First-principles data

amorphous InGaZnO4 bearing 6.9 OH groups per square nanometer, O atom (bonded to H and C; donating an H bond to O) of intact adsorbed acetic acid, coverage 0.86 per nm² | PBEsol ΔSCF on r²SCAN+rVV10 geometries (remark: its lab check passed, but had no case like this; one small patch, and a learned potential made the glass; the surface is metastable, as it has a lower form) | binding energy E_b of the oxygen 1s level with respect to the vacuum level of the surface without adsorbates (calibrated to one measured line): 538.19 eV | O 1s core-level shift with respect to the substrate line: 3.55 eV
polar o-ZrO2 co-doped with cation-site Al (6.25%) and anion-site F (3.12%), stress-free, one quasi-random Zr30Al2O62F2 cell | DFT (LDA) (remark: not checked against measurements) | lattice constant a: 5.212 Å | b-axis lattice parameter: 4.999 Å | lattice constant c: 5.021 Å
lone Mo ad-atom on Ta(100) | transition-state theory on RPBE (remark: the same calculation in r2SCAN+rVV10 missed its lab check on barriers; the prefactor is assumed, and may be tenfold off) | single-path hopping rate in the most favourable direction at 25 °C: 2.8e-11 s⁻¹ | single-path hopping rate in the most favourable direction at 100 °C: 1.7e-06 s⁻¹ | single-path hopping rate in the most favourable direction at 250 °C: 0.54 s⁻¹ | single-path hopping rate in the most favourable direction at 400 °C: 640 s⁻¹
gaseous Fe(CO)4(PH3), name: tetracarbonyl(phosphine)iron | ωB97M-V//ωB97X-D3(BJ) | Fe 3d character of the orbital vacated on vertical ionization: 58 % | C 2p character of the orbital vacated on vertical ionization: 18 % | O 2p character of the orbital vacated on vertical ionization: 14 % | root-mean-square radius of the orbital emptied on vertical ionisation: 1.6 Å
α-quartz silica (P3_221, no. 154), Cu_Si center, charge +1, spin 2, about C2 symmetry | hybrid DFT (HSE06) (remark: a lower, rearranged state exists) | integrated spin density summed over all Cu sites: 0.94 electrons | integrated spin density summed over all O sites: 3.07 electrons | integrated spin density summed over all Si sites: -0.02 electrons
single Y atom on freestanding pristine monolayer 1T-SnS2 | HSE06+rVV10 on r²SCAN+rVV10 geometries (remark: not checked against measurements; a lower path may be missing) | out-of-plane migration barrier through the layer, starting at the deepest site: 3.97 eV
amorphous HfO2 surface bearing 6.7 OH groups per nm², (cyclopentadienyl)tris(dimethylamido)hafnium adsorbed on a full inhibitor layer of pivalic acid (bound by tBuCOOH + OH* → C5H9O2* + H2O; 3.3 per nm²), 1.19 nm² cell | optB88-vdW//r²SCAN+rVV10 (remark: not checked against measurements; one patch of a glass that a learned potential made) | adsorption energy of the intact molecule, negative when bound: -0.94 eV
gaseous WCl5(SH) | PBE0-D3(BJ) | r_min(W–Cl), centre to ligand: 2.269 Å | max. W-Cl bond length (central atom to ligand): 2.306 Å | W-L bond length (L bound through S): 2.365 Å | intrinsic atomic orbital charge on the central W: 1.28 e | q(W) of the central atom from Bader analysis: 2.50 e
Ga in place of one Al atom in the top plane of the Al/Ni-terminated NiAl(110) surface | BEEF-vdW on rescaled rev-vdW-DF2 geometries (remark: the same calculation in rev-vdW-DF2 missed its lab check on pure metals) | ΔE_sub (Ga from GaH3(g) − 3/2 H2(g), Al to Al(s)): -1.21 eV | impurity segregation energy, E(this site) − E(same site type 4.2 Å deep): -0.47 eV
gaseous GaMe(SH), name: methyl(sulfanyl)gallium | r²SCAN-D4//ωB97X-D3(BJ) (remark: not checked against measurements) | vertical ionization potential: 7.72 eV | adiabatic ionisation potential (AIP): 6.72 eV | EA_v: 1.05 eV | EA_ad: 1.55 eV | E(neutral) − E(anion) at the anion's equilibrium geometry: 1.88 eV
HZO (HfZrO4) (Pc, no. 7), Al_Hf–Al_Hf pair, polar orthorhombic phase, Hf and Zr in alternate (001) planes, charge -2, atom: Al with 6 O at 1.85 to 2.22 Å, part of the defect | DFT (r2SCAN) | ground-state Bader charge of Al: 2.52 e
interstitial H in amorphous In-Ga oxide (In:Ga = 2:1), 180-atom sample no. 1 | DFT (r2SCAN) (remark: a learned potential made the glass; not checked against measurements) | mean O-site energy relative to the most stable form identified, over all O sites, +1 charge state: 0.97 eV | standard deviation of the energy over all O sites, charge +1: 0.38 eV